DFT results

crystal, case, theory, DOS within ~0.4 eV of EF [states/eV per atom], E_strain [meV/atom], shear stress τ [GPa]
nine-layer rhombohedral BaRuO3, [1-100]–[11-20] shear strain: +1.8%, r²SCAN, 0.588, 0.758, 0.965